First-principles data

Compound, Symmetry, Method, Result
KNa2Nb3O9, P3c1, "r2SCAN+rVV10, an upper bound", E_nonpolar − E_polar 7.4 meV atom⁻¹; energy barrier for polarization reversal 7.4 meV atom⁻¹
LiMnB4, P6/mmm, PBE, atomic volume 8.3 Å3/atom
AgCdVO4, Cmcm, r2SCAN+rVV10, density ρ 5.98 g/cm^3; energy relative to competing phases -22 meV atom⁻¹; cohesive energy 4.76 eV per atom
CsAg2PS4, C2, PBEsol, calculated minimum vertical gap between the valence and conduction bands 1.62 eV
GaNH2, P3m1, HSE06+D3, formation energy per atom -0.33 eV per atom
PtInSn, F-43m, "phonons alone in PBEsol, at 300 K", electronic mean free path ℓ at T = 300 K 16.6 nm
LuGaGeO5, Pbam, an optimally tuned hybrid with spin-orbit coupling, calculated VBM–CBM gap 6.18 eV
Cs2MnCl6, Fm-3m, r2SCAN+rVV10, atomic volume 28.5 Å3/atom
ZnAl2Te, P4/mmm, "r2SCAN+rVV10, for the best-conducting or the mean polarisation", energy of the first plasmon for the polarisation of highest conductivity or averaged over polarisations 15.61 eV
trirutile LiV2F6, -, r2SCAN+U, magnetization M 0.56 μB per atom
zinc-blende SrO, -, HSE06, magnetization M 0.00 μB per atom
CaRh2, Fd-3m, r2SCAN+rVV10, density ρ 7.83 g/cm^3; energy relative to competing phases 8 meV atom⁻¹; cohesive energy 5.04 eV per atom; density of states at the Fermi energy 1.12 per eV per atom